Simulation summary

compound, space group, system, measured, theory, result
Mo2TaVSe8, "Pmm2, orthorhombic", -, -, r²SCAN+D3(BJ), calculated density 7.033 g/cc; average nearest-neighbor distance 2.523 angstrom; a-axis lattice constant 3.344 angstrom; b-axis length 12.80 angstrom; c lattice constant 5.824 angstrom; mean distance d_avg of the 6 nearest atoms from the Ta site 2.563 angstrom
HgGa4P4Te, "R3m, rhombohedral", -, -, DFT-r2SCAN, calculated density 5.367 g/cc; average nearest-neighbor distance 2.406 angstrom; a-axis lattice constant 3.944 angstrom; c lattice constant 50.36 angstrom; mean distance d_avg of the 4 nearest atoms from the Ga site 2.405 angstrom
V5Mn3, "P4/mmm, tetragonal", -, -, DFT-PBEsol, calculated density 7.394 g/cc; average nearest-neighbor distance 2.459 angstrom; a-axis lattice constant 2.855 angstrom; c lattice constant 11.56 angstrom; average first-shell bond length around the V site 2.604 angstrom
ZnTe, "P4/nmm, tetragonal", -, "ZnTe (sphalerite, F-43m): density 5.668 g/cm³", rVV10, calculated density 5.681 g/cc; average nearest-neighbor distance 2.750 angstrom; a-axis lattice constant 4.333 angstrom; c lattice constant 6.008 angstrom; mean distance d_avg of the 8 nearest atoms from the Zn site 2.907 angstrom
Ti2FeIr2CuGa2, "I222, orthorhombic", -, -, DFT-PBEsol, calculated density 11.41 g/cc; average nearest-neighbor distance 2.546 angstrom; a-axis lattice constant 5.826 angstrom; b-axis length 5.877 angstrom; c lattice constant 12.57 angstrom
Ba2PdLi3Ga4, "P-4m2, tetragonal", -, -, DFT-r2SCAN, calculated density 4.862 g/cc; average nearest-neighbor distance 2.784 angstrom; a-axis lattice constant 4.504 angstrom; c lattice constant 11.46 angstrom; average first-shell bond length around the Li site 2.702 angstrom
CaYLi2In2, "P-3m1, trigonal", -, -, DFT-r2SCAN, calculated density 4.075 g/cc; average nearest-neighbor distance 3.012 angstrom; a-axis lattice constant 4.925 angstrom; c lattice constant 7.227 angstrom; mean distance d_avg of the 3 nearest atoms from the In site 2.845 angstrom
Mg3Cd4Se7, "R3m, rhombohedral", -, -, DFT-r2SCAN, calculated density 4.595 g/cc; average nearest-neighbor distance 2.610 angstrom; a-axis lattice constant 4.282 angstrom; c lattice constant 73.42 angstrom; mean distance d_avg of the 4 nearest atoms from the Cd site 2.645 angstrom
Sr2Al2O5, "P4/mmm, tetragonal", -, -, DFT-r2SCAN, calculated density 4.765 g/cc; average nearest-neighbor distance 2.017 angstrom; a-axis lattice constant 3.748 angstrom; c lattice constant 7.669 angstrom; mean distance d_avg of the 5 nearest atoms from the Al site 1.878 angstrom
C9H10As2, "P21, monoclinic", -, -, HSE06+D3, calculated density 1.779 g/cc; average nearest-neighbor distance 1.194 angstrom; a-axis lattice constant 5.155 angstrom; b-axis length 10.35 angstrom; c lattice constant 9.387 angstrom; β (conventional cell) 92.41 °
Ga4Al3As3Sb4, "R3m, rhombohedral", -, -, DFT-r2SCAN, calculated density 4.804 g/cc; average nearest-neighbor distance 2.535 angstrom; a-axis lattice constant 4.216 angstrom; c lattice constant 72.19 angstrom; mean distance d_avg of the 4 nearest atoms from the As site 2.524 angstrom
Lu4Pd5In, "P4/mmm, tetragonal", -, -, DFT-r2SCAN, calculated density 11.47 g/cc; average nearest-neighbor distance 2.925 angstrom; a-axis lattice constant 3.400 angstrom; c lattice constant 16.86 angstrom; mean distance d_avg of the 8 nearest atoms from the Lu site 2.954 angstrom
PbTiAs2O8, "C2/m, monoclinic", -, -, DFT-HSE06, calculated density 5.163 g/cc; average nearest-neighbor distance 1.773 angstrom; a-axis lattice constant 8.366 angstrom; b-axis length 5.466 angstrom; c lattice constant 7.500 angstrom; β (conventional cell) 92.17 °
GaAlSbAs, "Pmm2, orthorhombic", -, -, DFT-r2SCAN, calculated density 4.695 g/cc; average nearest-neighbor distance 2.530 angstrom; a-axis lattice constant 4.184 angstrom; b-axis length 4.189 angstrom; c lattice constant 5.921 angstrom; mean distance d_avg of the 4 nearest atoms from the Sb site 2.628 angstrom
TlGaSSe, "P3m1, trigonal", -, -, rev-vdW-DF2, calculated density 6.151 g/cc; average nearest-neighbor distance 2.551 angstrom; a-axis lattice constant 3.881 angstrom; c lattice constant 7.971 angstrom; mean distance d_avg of the 4 nearest atoms from the Tl site 2.682 angstrom
Zn2Gd, "Fd-3m, cubic", uniaxially strained by +2% along [110], -, DFT-PBEsol, calculated density 8.542 g/cc; average nearest-neighbor distance 2.844 angstrom; shortest Zn–neighbor distance in the first coordination shell 2.685 angstrom; distance from zinc to the furthest atom in its first coordination sphere 2.750 angstrom; mean lateral strain ε_lat -0.502 %
SrO2, "Pnma, orthorhombic", external pressure of 10 GPa, "SrO2 (tetragonal, I4/mmm) at ambient pressure: density 4.71 g/cm³ (X-ray density)", DFT-PBEsol, calculated density 5.273 g/cc; average nearest-neighbor distance 1.735 angstrom; shortest O–neighbor distance in the first coordination shell 1.458 angstrom; distance from oxygen to the furthest atom in its first coordination sphere 1.458 angstrom; volume strain ε_V -26.72 %
Sc4Sb2Se9, "Cm, monoclinic", -, -, r²SCAN+D3(BJ), calculated density 5.017 g/cc; average nearest-neighbor distance 2.665 angstrom; a-axis lattice constant 19.11 angstrom; b-axis length 3.894 angstrom; c lattice constant 13.12 angstrom; β (conventional cell) 129.7 °
Ba4Li8SnBiAs6, "I-42m, tetragonal", -, -, DFT-r2SCAN, calculated density 4.988 g/cc; average nearest-neighbor distance 2.783 angstrom; a-axis lattice constant 6.357 angstrom; average first-shell bond length around the Li site 2.726 angstrom
MnPtNi2, "P4/mmm, tetragonal", -, -, DFT-PBEsol, calculated density 12.59 g/cc; average nearest-neighbor distance 2.577 angstrom; a-axis lattice constant 3.649 angstrom; c lattice constant 3.641 angstrom; mean distance d_avg of the 12 nearest atoms from the Ni site 2.578 angstrom
Mn4CoIr7Al4, P-43m, -, -, DFT-PBEsol, calculated density 13.62 g/cc; average nearest-neighbor distance 2.553 angstrom; a-axis lattice constant 5.955 angstrom; mean distance d_avg of the 8 nearest atoms from the Ir site 2.585 angstrom
C7H5NS5, "P-1, triclinic", -, -, r²SCAN+D3(BJ), calculated density 1.776 g/cc; average nearest-neighbor distance 1.340 angstrom; a-axis lattice constant 4.000 angstrom; b-axis length 10.29 angstrom; c lattice constant 12.06 angstrom; average first-shell bond length around the S site 1.560 angstrom
SbS, "P-3m1, trigonal", -, -, r²SCAN+D3(BJ), calculated density 5.005 g/cc; average nearest-neighbor distance 2.734 angstrom; a-axis lattice constant 3.950 angstrom; average first-shell bond length around the Sb site 2.789 angstrom
Mn3Co5, Pmm2, -, -, DFT-PBEsol, calculated density 9.551 g/cc; average nearest-neighbor distance 2.380 angstrom; a-axis lattice constant 2.420 angstrom; b-axis length 7.766 angstrom; c lattice constant 4.251 angstrom; mean distance d_avg of the 12 nearest atoms from the Mn site 2.414 angstrom